First-principles data

| Compound | Symmetry | Case | Method | Remark | Result |
|---|---|---|---|---|---|
| Ag1 Al4 Ge2 Y1 (11-20) surface | R-3m, No. 166 | 10.5 Å thick film | PBEsol | - | D(E) averaged from about 0.2 eV below to about 0.2 eV above EF 0.391 states/eV per atom |
| Ga-III (110) surface | - | 9.9 Å thick film | LDA | - | D(E) averaged from about 0.2 eV below to about 0.2 eV above EF 0.435 states/eV per atom |
| Ag1 Au4 Cu2 Sn5 | P3m1, No. 156 | neutral V_Au center (site 4 of 4), 36-atom supercell, referenced to the pure elements | HSE06 | doubtful: it includes the strain energy of another functional's geometry | formation enthalpy 0.74 eV |
| Ag1 In1 Se2 (010) surface | Pna21, No. 33 | 8.5 Å thick film | MACE-MPA-0 (machine-learned potential) | - | specific surface energy 0.26 J/m² |